Computed values

formula, theory, closest C(ads)–Rh(surf) contact [Å], closest N(ads)–Rh(surf) contact [Å], C–C bond length in the adsorbate [Å], carbon–nitrogen bond length in the adsorbate [Å]
CH3C(C)(CH3)NH2* on Rh(111), rev-vdW-DF2, 1.95, 2.16, 1.52, 1.51